Computed values

YRe2Si2 (space group I4/mmm) | DFT (r2SCAN) | calculated density 10.09 g/cm³ | energy relative to the most stable decomposition products 95 meV per atom | atomization energy per atom 6.21 eV atom⁻¹ | density of states at the Fermi level 0.68 per eV per atom
Li15Al2N2 (space group P3m1) | DFT (PBEsol) | calculated density 0.90 g/cm³ | energy relative to the most stable decomposition products 22 meV per atom | density of states at the Fermi level 0.41 per eV per atom
O9 Sn3 W2 (space group P63/m, #176) | DFT (r2SCAN) | calculated density 6.08 g/cm³ | energy relative to the most stable decomposition products 28 meV per atom | atomization energy per atom 5.57 eV atom⁻¹
MnNiAs (space group P-62m) | DFT (r2SCAN) | calculated density 7.63 g/cm³ | energy relative to the most stable decomposition products 18 meV per atom | atomization energy per atom 3.98 eV atom⁻¹ | density of states at the Fermi level 0.37 per eV per atom
gallium mononitride (GaN) (space group R3m, #160) | DFT (r2SCAN) | calculated density 6.09 g/cm³ | energy relative to the most stable decomposition products -622 meV per atom | atomization energy per atom 4.44 eV atom⁻¹; vs experimental value: GaN (P63mc): cohesive energy = 204.8 kcal/mol; GaN (wurtzite, P63mc): density = 6.1 g/cm³ (300 K)
B1 Hf5 Si3 (space group P63/mcm, #193) | DFT (PBEsol) | calculated density 11.12 g/cm³ | energy relative to the most stable decomposition products 66 meV per atom | density of states at the Fermi level 0.61 per eV per atom
cupric molybdate-III | r2SCAN+U | calculated density 5.54 g/cm³ | energy relative to the most stable decomposition products -12 meV per atom
Cd1 Pd5 S1 (space group P4/mmm, #123) | DFT (r2SCAN) | calculated density 10.25 g/cm³ | energy relative to the most stable decomposition products -15 meV per atom | atomization energy per atom 3.84 eV atom⁻¹ | density of states at the Fermi level 0.34 per eV per atom
orthorhombic Ga2Se3 (space group Imm2) | vdW-DF-cx | calculated density 5.09 g/cm³ | energy relative to the most stable decomposition products 9 meV per atom
Hg1 Pb2 (space group P-3m1, #164) | DFT (r2SCAN) | calculated density 11.65 g/cm³ | atomization energy per atom 2.01 eV atom⁻¹ | density of states at the Fermi level 0.452 per eV per atom; vs experimental value: Hg1 Pb2 (body-centred tetragonal, I4/mmm): density = 12.1 g/cm³ (X-ray density)
In2 Li1 Na1 Te8 Zn4 (space group P-4, #81) | hybrid DFT (HSE06) | calculated density 5.00 g/cm³ | energy relative to the most stable decomposition products 28 meV per atom
As1 Mg2 Rh1 (space group P63/mmc, #194) | DFT (r2SCAN) | calculated density 5.44 g/cm³ | energy relative to the most stable decomposition products 163 meV per atom | atomization energy per atom 3.46 eV atom⁻¹ | density of states at the Fermi level 0.28 per eV per atom
Cr1 Cu3 Ho1 O12 Ti3 (space group R-3, #148) | r2SCAN+U | calculated density 6.15 g/cm³ | energy relative to the most stable decomposition products 9 meV per atom
CuZr2N3 (space group R-3m) | DFT (r2SCAN) | calculated density 6.02 g/cm³ | energy relative to the most stable decomposition products 35 meV per atom | atomization energy per atom 6.30 eV atom⁻¹
Ba1 O12 Si4 V2 (space group C2/m, #12) | r2SCAN+U | calculated density 3.99 g/cm³ | energy relative to the most stable decomposition products 101 meV per atom
titanium(IV) oxide (TiO2) (space group C2/m, #12) | DFT (r2SCAN) | calculated density 3.42 g/cm³ | energy relative to the most stable decomposition products 52 meV per atom | atomization energy per atom 6.73 eV atom⁻¹; vs experimental value: TiO2 (phase not stated): cohesive energy = 436 kcal/mol (298 K); TiO2 (rutile, P42/mnm): density = 4.26 g/cm³ (specific gravity)